Calculated properties

compound  space group  system  method  calculated band-gap energy [eV]
FrK2H3 (11-20)  P-3m1  4.1 Å thick film  DFT (PBEsol)  2.43
Sc2Co3Ga  P63/mmc  -  PBEsol+DMFT  0.00
AlB5N6 (100)  C2  7.9 Å thick film  HISS  4.29
Cu3Au2Sn  C2  -  DFT (r2SCAN)  0.00
Sc4Pt2CuZn  R-3m  (11-20) surface, 9.2 Å film  DFT (PBEsol)  0.00
ScZrInGa  P4mm  -  hybrid DFT (HSE06)  0.00
ordered NbW0.5Mo0.5 (110)  P4/mmm  6.8 Å thick film  hybrid DFT (HSE06)  0.00
YTe2  P4/nmm  (100) surface, 11.0 Å film  hybrid DFT (HSE06)  0.00